{"formula": "ZrN (zirconium(III) nitride)", "sg": "Fm-3m", "case": "relaxed [100] tensile loading at a fixed hydrostatic pressure of −2 GPa, stress and strain measured from equilibrium at that pressure", "xc": "RPBE", "remark": "past the first instability in r2SCAN", "true stress at 10% elongation [GPa]": 23.8, "true stress at 12.5% elongation [GPa]": 23.9, "true stress at 15% elongation [GPa]": 23.0}
{"formula": "HfF4(100)", "case": "reaction Hf(NH2)* + F* + NH3(g) → Hf(NH2)2* + HF(g) at a top Hf atom (originally bonded to 6 F), 1.52 nm² cell", "xc": "HSE06-D3(BJ)//r²SCAN+rVV10", "remark": "not checked against measurements", "reaction energy of the ligand's uptake [eV]": 0.80}
{"formula": "Al", "sg": "Fm-3m", "case": "Cr on Al's site at the 1/2⟨110⟩ 60° dislocation, Burgers vector 1/2⟨110⟩, line along ⟨110⟩, glide plane (111), one defect per 8.5 Å of line", "xc": "GGA-PBEsol", "nearest-neighbor distance of Cr at the dislocation core [Å]": 2.60, "q_Löwdin(Cr) at the dislocation core [e]": 0.41, "distance from the dislocation core center to the most stable site [Å]": 2.9, "Voronoi excess volume of its most favourable core site before segregation [%]": -2.3}
{"formula": "alpha-cristobalite SiO2 (101) surface carrying 4.9 × 10¹⁴ single silanols/cm²", "case": "band of the Si-O stretch of OH bonded to Si (mixed with the bend of OH bonded to Si; the lower in wavenumber of 2 such; 2 modes per cell) at the reacting site after the step O-SiH2I* + H2O → O-SiH2(OH)* + HI (earlier: SiH2I2 binds at O-H and loses I as HI), A_cell = 1.6 nm²", "xc": "rev-vdW-DF2", "remark": "such values missed their lab check in r2SCAN+rVV10; the product may have lower forms", "intensity-weighted band centre (harmonic) [1/cm]": 859}
{"formula": "germanium-I", "case": "substitutional Rh (Rh_Ge), defect charge of -1", "xc": "HSE06 (partly with r²SCAN force constants) + T-matrix", "remark": "not checked against measurements; rough, as its electronic state depends on the k-points; rough, as an atom is too loosely held to be harmonic; the force constants are rough", "first (lowest) phonon-scattering resonance frequency, from phase shifts, whether sharp or broad [THz]": 0.71}
{"formula": "amorphous In-Zn-O with In:Zn = 1:2", "case": "H atom (neighbours Zn at 1.65 Å (which has 4 O), Zn at 1.67 Å (3 O); nearest O at 2.67 and 2.73 Å) at an O vacancy holding one H (charge -1; as H on metal; the missing O was bonded to 4 Zn; nearest metals Zn at 1.7 Å, Zn at 1.8 Å, Zn at 2.3 Å, Zn at 3.2 Å and Zn at 3.4 Å)", "xc": "HSE06 on r²SCAN geometries", "remark": "such values missed their lab check, which had only other elements; a learned potential made the glass; it may ionize in a larger cell; metals trap two of the electrons, and in HSE06 such forms are almost never as stable as charge +1; includes a lasting rearrangement of the glass", "quadrupolar coupling C_Q(²H) [MHz]": 0.087, "EFG asymmetry parameter η": 0.08}
{"formula": "CHC(O)CCO* → CHC(C)O* + CO* on Ir(100)", "xc": "optB88-vdW//rev-vdW-DF2", "remark": "not checked against measurements", "reaction energy relative to isolated adsorbed species, without coadsorbate interactions [eV]": -0.84}
{"formula": "O vacancy near the o-HfO2(100)/a-SiO2 interface", "case": "1.8 Å into the orthorhombic HfO2 from interface 1, total charge 0, reaction: the O vacancy + H2 → 2 H on its cations", "xc": "r²SCAN+rVV10", "remark": "one path at one site in one model; an end point may not be fully relaxed; more than one step, with one saddle converged; not checked against measurements", "activation energy of the forward reaction [eV]": 0.35}
{"formula": "GeTe (germanium(II) telluride)", "sg": "R3m", "case": "polar rhombohedral structure, uniaxial tension along [10-11], other stresses relaxed", "xc": "r²SCAN", "volumetric strain at a tensile strain of 1% [%]": 0.7, "volumetric strain at a tensile strain of 2.5% [%]": 1.6, "volumetric strain at a tensile strain of 5% [%]": 3.0, "volumetric strain at a tensile strain of 7.5% [%]": 4.3, "volumetric strain at a tensile strain of 10% [%]": 5.7, "volumetric strain at a tensile strain of 12.5% [%]": 7.6}
{"formula": "Al3Ti", "sg": "I4/mmm", "case": "interstitial C next to a vacancy of Al, vacancy on the 4d Al site, D022 structure", "xc": "LAK + defect scattering theory", "remark": "not checked against measurements", "Δρ0,avg/c in the dilute limit [μΩ cm per at.%]": 24.8}
{"formula": "wurtzite gallium mononitride", "sg": "P63mc", "case": "Ta interstitial defect (Ta_i), spin magnetic moments of 1 and 0 μB in charge states +4 and +3, respectively, metastable in charge state +3", "xc": "DD-r²SCAN", "remark": "the same atoms are lower as another defect; an unsure charge correction; such barriers missed their lab check, and real ones can be far lower", "classical barrier for electron capture at charge state +4 (configuration-coordinate diagram) [eV]": 1.08, "Marcus activation energy for electron capture by the defect in charge state +4 [eV]": 0.13, "classical hole-capture energy barrier from the crossing of the configuration-coordinate curves, initial charge +3 [eV]": 0.00, "Marcus hole-capture barrier, q = +3 [eV]": 0.01}
{"formula": "TiSi (titanium monosilicide)", "sg": "Pnma", "case": "Hf substitutional on Ti (Hf_Ti)", "xc": "PBEsol on r²SCAN geometries", "remark": "not checked against measurements", "heat of solution of hafnium (references: bulk Hf and bulk Ti) [eV]": 0.10}
{"formula": "aqueous complexation of [Cr(C3H2O4)(H2O)4]⁺ by C3H2O4²⁻ yielding [Cr(C3H2O4)2(H2O)2]⁻ + 2 H2O", "case": "ligand, in any protonation state: malonate", "xc": "ωB97M-V/C-PCM//B3LYP-D4 with no outer waters", "remark": "the same calculation in ωB97M-V/SMD missed its lab check", "log stability constant (log₁₀ K) at 25 °C": 29.2}
{"formula": "beta-gallium sesquioxide", "case": "Zn–Fe complex (Zn_Ga–Fe_Ga), charge -1, spin 5/2, on the Ga site with 4 O at a mean 1.84 Å and the Ga site with 6 O at a mean 2.00 Å, about C1 symmetry, nucleus: O with 3 Ga at 1.86 to 2.08 Å and 1 Fe at 2.07 Å, 2.07 Å from the atom with the most spin", "xc": "DD-PBE0 on HSE06 geometries", "Fermi contact hyperfine coupling a_iso of ¹⁷O [MHz]": -9.86, "anisotropic ¹⁷O hyperfine coupling constant b (A∥ = a + 2b) [MHz]": -2.88, "oxygen-17 quadrupole coupling constant (QCC) [MHz]": -2.79, "net spin within the atom's Voronoi cell [electrons]": 0.080}
{"formula": "germanium-doped c-BN (F-43m) (Ge on 3.12% of N sites, 2.7×10²¹ Ge atoms per cm³)", "case": "periodic doping, neutral charge state, lattice vectors held at pristine r2SCAN values, 3m symmetry at the dopant, SOC off", "xc": "HSE06 on r²SCAN geometries", "remark": "not checked against measurements; another form is close in energy, and other methods may prefer it", "theoretical mean energy of the second-lowest minority-spin Ge p level in the gap (above the valence band edge) [eV]": 3.75, "theoretical bottom of the second-lowest minority-spin Ge p level in the gap (above the valence band edge) [eV]": 3.59, "theoretical top of the second-lowest minority-spin Ge p level in the gap (above the valence band edge) [eV]": 4.04, "filling of the second-lowest minority-spin Ge p level in the gap [%]": 0.0, "share on Ge of the second-lowest minority-spin Ge p level in the gap [%]": 36}
{"formula": "gas-phase formation of Sn(CH3)(OH)3 and CH4 from Sn(CH3)2(OH)2 and H2O by protonolysis", "xc": "transition-state theory with Eckart tunneling on PBE0-D3(BJ)//ωB97X-D3(BJ)", "remark": "the same calculation in ωB97M-V missed its lab check on rates", "log₁₀[k∞(100 °C)/(cm³ molec⁻¹ s⁻¹)]": -30.5, "log₁₀[k∞(200 °C)/(cm³ molec⁻¹ s⁻¹)]": -27.1, "log₁₀[k∞(300 °C)/(cm³ molec⁻¹ s⁻¹)]": -24.9, "log₁₀[k∞(400 °C)/(cm³ molec⁻¹ s⁻¹)]": -23.2}
{"formula": "a single Co adatom on two layers of pseudomorphic Rh on Cu(111)", "xc": "r²SCAN+rVV10", "remark": "probably depends on the cell's size; the slab's magnetism may be an artefact; the added element's arrangement is assumed", "energy change for site exchange with a surface atom [eV]": 0.010}
{"formula": "non-crystalline In–Ga–Zn oxide with [In]:[Ga]:[Zn] = 1:3:6", "case": "Zn atom (bonded to 4 O; 3.73 Å from the defect) at an O vacancy holding one H (charge -1; as H on metal; the missing O was bonded to 1 Ga and 2 Zn; nearest metals Ga at 1.8 Å, Zn at 1.9 Å, Zn at 2.5 Å, Ga at 2.9 Å and Zn at 3.4 Å)", "xc": "r²SCAN", "remark": "not checked against measurements; a learned potential made the glass; it may ionize in a larger cell; metals trap two of the electrons, and in HSE06 such forms are almost never as stable as charge +1; without the cell's charged background, about 0.2 eV higher per unit of positive charge; with the core hole its sign may differ", "initial-state Zn 1s core-level binding energy shift relative to the Zn average in the defect-free film [eV]": 0.09, "Zn 1s binding energy shift in the initial-state approximation, relative to the same atom without the defect [eV]": 0.13}
{"formula": "β-ZrF4(100) with one added ZrF4 unit", "case": "reaction Zr* + 4 F* + 2 Htfac(g) → ZrF2(tfac)2(g) + 2 HF(g) (tfac = trifluoroacetylacetonate) at the added Zr atom (originally bonded to 6 F), 1.54 nm² cell", "xc": "ωB97M-V//r²SCAN+rVV10", "remark": "r2SCAN+rVV10 missed its lab check on which materials etch", "overall energy of reaction per atom etched [eV]": 1.47}
{"formula": "a free-standing (-111) film of 6 cation layers cut from monoclinic (P21/c) Hf0.5Zr0.5O2", "case": "Hf and Zr in alternate planes, with 2 H2O taken up on each face, doped with 2 La for Hf and 1 O vacancy per 44 Å² cell, dopants in the second cation layer at the face with the higher vacuum level before doping", "xc": "one-shot HSE06 on r²SCAN+rVV10 orbitals and geometries", "remark": "not checked against measurements; sensitive to the arrangement of H; the k-mesh can miss a band edge", "IE on the side of the slab with the higher vacuum level before doping [eV]": 7.23, "IP at the lower-vacuum-level face (pre-doping) [eV]": 7.27, "EA on the side with the higher vacuum level before dopant incorporation [eV]": 1.84, "χ at the face whose vacuum level was lower before doping [eV]": 1.88, "theoretical band gap Eg (counting any surface states) [eV]": 5.39}
{"formula": "ScSi (scandium monosilicide)", "sg": "Cmcm", "case": "randomly distributed Si vacancies, 6.2 per 100 lattice sites, i.e. 12% of the Si sublattice, ferromagnetic initialization, static lattice, directionally averaged, two-current model", "xc": "PBEsol + Kubo-Greenwood", "remark": "spin mixing could raise it; from only two cells; relaxed without spin", "electrical resistivity in the T → 0 limit [uOhm cm]": 119, "ρ_res/c (c = defect concentration) [μΩ cm per % of sites]": 19}
{"formula": "monoclinic HfO2", "sg": "P21/c", "case": "interstitial Fe, net spin 3 μB at charge +3 and 4 μB at charge +2", "xc": "HSE", "remark": "a lower electronic state was found; from an extrapolated curve; such barriers missed their lab check, and real ones can be far lower", "classical barrier for electron capture at charge state +3 (configuration-coordinate diagram) [eV]": 1.15}
{"formula": "diamond cubic elemental silicon", "sg": "Fd-3m", "case": "C–Pt complex (C_i–Pt_Si), spin magnetic moments of 1 and 0 μB in charge states +1 and 0, respectively, metastable in charge state 0", "xc": "HSE", "remark": "the same atoms are lower as another defect; a lower electronic state was found; such values missed their lab check", "relaxation energy in charge state +1, from the equilibrium geometry of charge state 0 [eV]": 0.09, "electron–phonon coupling strength (Huang–Rhys factor) in charge state +1, from the geometry of charge state 0": 3.6, "ħΩ (charge +1, +1/0 configuration coordinate) [meV]": 25, "relaxation energy in charge state 0, from the equilibrium geometry of charge state +1 [eV]": 0.09, "electron–phonon coupling strength (Huang–Rhys factor) in charge state 0, from the geometry of charge state +1": 3.4, "ħΩ (charge 0, +1/0 configuration coordinate) [meV]": 26}
{"formula": "short-circuited TiN(111)/ZrO2(001)/TiN(111) capacitor with a polar Pca2_1 film and Ti-terminated electrodes", "case": "8 cation planes thick, rock-salt TiN strained to fit the film, abrupt single-domain model, polarization counted from cubic fluorite, with 1 O added for each outermost cation at its top interface, polarized toward the top interface", "xc": "r²SCAN+rVV10", "remark": "not checked against measurements", "electric field across the film thickness (negative when opposing the polarisation) [MV/cm]": 1.1}